w-aluminum nitride, Hg_{Al} defect, in its lowest form at each charge
functional: r²SCAN
remark: not checked against measurements
minimum principal component of the elastic dipole tensor for q = 0 (positive = expansive): 11.9 eV
middle principal value of the elastic dipole tensor P_ij at q = 0 (positive = expands the crystal): 16.2 eV
elastic dipole tensor, max. principal value (q = 0, > 0 for expansion): 16.2 eV

4H-SiC (P63mc), Ta on Si's site, in its lowest form at each charge
functional: HSE06
remark: not checked against measurements
lowest principal value of the elastic dipole tensor for q = +1, E_F = E_VBM (positive = expansive): 4.0 eV
middle of the three eigenvalues of the elastic dipole P, charge state q = +1, Fermi level pinned at the VBM, P > 0 for expansion: 13.7 eV
largest elastic dipole eigenvalue at charge +1, Fermi energy at the valence-band maximum (positive if the lattice expands): 13.7 eV